Calculated properties

thermal ALD of Co on Co(0001) using CoCl₂ and CH₃CH(CH₃)OH (doses: 10 Pa for 2 s then 100 Pa for 10 s, with 5 s purges) was studied in a mean-field microkinetic model on rev-vdW-DF2 (worse than guessing on published processes) (remark: this model missed its lab check; growth may be false or begin too cold, as the functionals may put it too far downhill; may miss an oxide, with no Hubbard U; no growth of Co; growth may be false, as a reactant would probably just condense), where its net growth per cycle of cobalt at a deposition temperature of 100 °C equals 0.00 atoms/nm².
thermal ALD of CoSi₂ on Co/Si-terminated CoSi₂(110) using the pulse sequence Co(acac)2/SiHCl₃/H₂ (doses: 10 Pa for 2 s then 100 Pa for 10 s then 100 Pa for 10 s, with 5 s purges, acac: acetylacetonate) was studied in a mean-field microkinetic model on optB88-vdW//rev-vdW-DF2 (worse than guessing on published processes) (remark: this model missed its lab check; the model has no sink for the precursor's carbon, so any that stays limits growth; some by-products' volatility is assumed; saturation is unsure, as dense layers rebuild the surface; no growth of CoSi2, with solid C favoured; that may be false, as this functional puts deposition too far uphill; not yet steady), where its net growth per cycle of cobalt at a deposition temperature of 300 °C equals 0.00 atoms/nm² and its net growth per cycle of silicon at a deposition temperature of 300 °C equals -0.0079 atoms/nm².